First-principles data

When a (110)-oriented surface of TiMo₂ (I4/mmm) (8.8 Å film) is calculated with MVS, the work function is 4.56 eV. When a (101̄0)-oriented surface of Fe₆Ge₂P (P6̄2m) (21.8 Å film) is calculated with HSE06 hybrid DFT, the work function is 4.51 eV. When a (100)-oriented surface of PtAgCu₂ (I4/mmm) (4.0 Å film) is calculated with r2SCAN meta-GGA, the work function is 4.63 eV. When the (10-10) surface of AuBi2Sb (R-3m) (6.2 Å film) is calculated with r²SCAN+D4+SOC, the work function is 4.42 eV. When a (110) slab of NiAu₂Zn (about 8 Å thick) is calculated with TM, the work function is 4.87 eV. When the (110) surface of AuSnBi (F-43m) (7.2 Å film) is calculated with r2SCAN meta-GGA (remark: doubtful: the k-mesh, or the interpolation on it, may be too coarse), the work function is 4.20 eV. When a (100)-oriented surface of MgAuZn₂ (I4̄m2) (12.2 Å film) is calculated with r²SCAN+SOC, the work function is 4.20 eV. When the (001) surface of MnP-type NiSi (Pnma) (8.3 Å film) is calculated with HSEsol, the work function is 4.58 eV. When NiSi (Pnma) is measured, the work function is 4.82 eV. We ran DFT (PBEsol) on a (112̄0) slab of HfTiNi₂ (about 8 Å thick (on the ordered crystal's own axes), with Pd for the outermost Ni) and found that its work function is 4.21 eV. When a (110)-oriented surface of V₅WRu₄ (P4/mmm) (4.2 Å film) is calculated with r2SCAN meta-GGA, the work function is 4.63 eV. When a (110)-oriented surface of Y₃RuAu₂ (P4/mmm) (9.8 Å film) is calculated with vdW-DF2, the work function is 3.83 eV. We ran DFT (PBEsol) on a (001)-oriented surface of Ti₂MoGe₆ (C222) (6.7 Å film) and found that its work function is 4.06 eV.